- SnGe₄Se₆ (space group #12): AM05 (remark: doubtful: it includes the strain energy of another functional's geometry) energy of mixing ΔE_mix (reference states: Sn₅Se₆ and Ge₅Se₆, both in space group C2/m) 1.878 meV per atom
- Y₅Zn (space group #123): SCAN density of states within about 0.2 eV of the Fermi energy 1.355 states/eV per atom